Simulation summary

Crystal & Symmetry & Case & Method & Remark & Result \\
\hline
SrAg2SiS3Se & P1 & same cell size and shape as BaAg2SiS3Se & HSE06 & doubtful & calculated band gap 1.7 eV \\
GaSnSe3 & P-31m & (0001) plane strained biaxially by -0.75% & r²SCAN+D3(BJ) & - & energy relative to the unstrained cell 1.307 meV/atom; mean in-plane stress, positive in tension -1.108 GPa \\
Li3AgBr3I & Cm & - & PBEsol & - & shear modulus (Hill average) 5.48 GPa; Young's modulus (Hill average) 15.16 GPa; Poisson's ratio (Hill average) 0.383; longitudinal speed of sound in a polycrystal 2.755 km/s; transverse speed of sound in a polycrystal 1.200 km/s \\
KRbO & P4/nmm & - & HSE06 & - & calculated band gap 2.6 eV \\